Simulation summary

ordered BeW$_{0.5}$Mo$_{0.5}$N$_{2}$ (Pmn2$_{1}$, No. 31), (0 0 1) surface plane by r2SCAN meta-GGA (remark: may be polar) → γ$_{surf}$ 2.40 J/m^2
Ca$_{2}$NiSi$_{3}$ (Pmmn, No. 59), (0 0 1) surface plane, no spin by DFT (PBEsol) → γ$_{surf}$ 0.54 J/m^2
Al$_{2}$O$_{6}$SrTh (P4/nbm, No. 125), (2 1 1) surface plane by r2SCAN meta-GGA → γ$_{surf}$ 1.48 J/m^2
F$_{15}$Ga$_{2}$H$_{12}$MgN$_{3}$Zn$_{4}$ (C2, No. 5), (0 0 1) surface plane by r2SCAN meta-GGA → γ$_{surf}$ 0.45 J/m^2
AlCu$_{3}$LiO$_{6}$Sb (P$\bar{6}$c2, No. 188), (10$\bar{1}$0) surface plane by r2SCAN meta-GGA (remark: may be polar) → γ$_{surf}$ 1.10 J/m^2
Ge$_{3}$HfMgO$_{9}$ (P$\bar{1}$, No. 2), (1 $\bar{1}$ 1) surface plane by r2SCAN meta-GGA → γ$_{surf}$ 1.24 J/m^2
C$_{3}$NNbTi$_{3}$ (Pm$\bar{3}$m, No. 221), (1 0 0) surface plane by r2SCAN meta-GGA → γ$_{surf}$ 1.61 J/m^2
BNTi$_{2}$ (Pmmm, No. 47), (0 0 1) surface plane by r2SCAN meta-GGA → γ$_{surf}$ 1.66 J/m^2
Ca2HfSiO6 (P21/c), (11-1) surface by r2SCAN meta-GGA → γ$_{surf}$ 1.41 J/m^2
Ge$_{6}$NiSc$_{2}$ (Cmmm, No. 65), (0 1 0) surface plane, no spin by r2SCAN meta-GGA → γ$_{surf}$ 1.17 J/m^2
B4AsP3 (I-42m), (103) surface by r2SCAN meta-GGA → γ$_{surf}$ 2.11 J/m^2
Pd$_{5}$Si$_{2}$Y$_{2}$ (P4/mmm, No. 123), (1 1 2) surface plane by r2SCAN meta-GGA → γ$_{surf}$ 1.37 J/m^2
ScZrC (F-43m), (311) surface by r2SCAN meta-GGA → γ$_{surf}$ 1.78 J/m^2
Ti6Ta3Sn4C6 (R-3m), (0001) surface by r2SCAN meta-GGA → γ$_{surf}$ 0.38 J/m^2
YThSi2 (Cmcm), (021) surface by r2SCAN meta-GGA → γ$_{surf}$ 1.18 J/m^2
CuLaSb$_{2}$ (P4/nmm, No. 129), (1 0 2) surface plane by r2SCAN+rVV10 → γ$_{surf}$ 0.93 J/m^2